Simulation summary

Sc2InS [R-3m], (11-20) surface, 5.3 Å film by DFT (LDA) -> work function Φ 3.55 eV